Simulation summary

optB88-vdW on rev-vdW-DF2 geometries predicts that an ordered monolayer of the phosphonic acid C18H39O3P (R-PO(OH)2 → RPO3* + H2, R = octadecyl) on (111) face of bare aluminum (remark: not checked against measurements; a thicker slab binds a little more weakly; a small difference, which magnifies errors) has a reaction energy per added molecule (on going from 3.63 to 4.15 per nm², negative if favourable) of -5.8 eV. BEEF-vdW on rev-vdW-DF2 geometries gives an ordered monolayer of the sulfonic acid C4H10O3S (R-SO3H → RSO3* + ½ H2, R = butyl) on (111) face of bare platinum (remark: not checked against measurements; a small difference, which magnifies errors; at one density or more, includes a rearrangement of the surface) a reaction energy per added molecule (on going from 3.75 to 4.28 per nm², negative if favourable) of -0.4 eV and a reaction energy per added molecule (on going from 4.28 to 5.00 per nm², negative if favourable) of 0.4 eV. r2SCAN+rVV10 on rev-vdW-DF2 geometries predicts that an ordered monolayer of the amine C6H7N (R-NH2 → RNH2*, R = phenyl) on bare RuAl(110) (remark: not checked against measurements; r2SCAN+rVV10's magnetism here may be an artefact; a small difference, which magnifies errors; at one density or more, a ring has leant over, and binds through its carbons) has a reaction energy per added molecule (on going from 3.19 to 3.99 per nm², negative if favourable) of 0.2 eV. r2SCAN+rVV10 on rev-vdW-DF2 geometries predicts that an ordered monolayer of the carboxylic acid C13H23F3O2 (R-COOH → RCOO* + ½ H2, R = 12,12,12-trifluorododecyl) on (111) face of bare iridium (remark: not checked against measurements; a thicker slab probably binds a little more strongly; a small difference, which magnifies errors) has a reaction energy per added molecule (on going from 3.14 to 3.93 per nm², negative if favourable) of -2.1 eV and a reaction energy per added molecule (on going from 3.93 to 4.49 per nm², negative if favourable) of -2.4 eV. optB88-vdW on rev-vdW-DF2 geometries gives an ordered monolayer of the amine C12H27N (R-NH2 → RNH2*, R = dodecyl) on alpha-phase Al2O3 with a clean exposed (1-102) plane (remark: not checked against measurements; a small difference, which magnifies errors) a reaction energy per added molecule (on going from 2.74 to 4.11 per nm², negative if favourable) of -3.3 eV.